an isolated pair of neutral B and La atoms, lowest electronic state found, spin-unrestricted by scalar-relativistic r2SCAN (remark: spin-contaminated, so the true ground state's may differ) => 2M_S at R = 0.2 Å 0.00, 2M_S at R = 0.5 Å 0.00
gaseous WO2I, name: iododioxotungsten by PBE0-D3(BJ)//ωB97X-D3(BJ) (remark: not checked against measurements; probably a little low, as the bonds to iodine come out too short) => vertical electron affinity EA_v 2.26 eV, anion vertical electron detachment energy (VEDE) 2.57 eV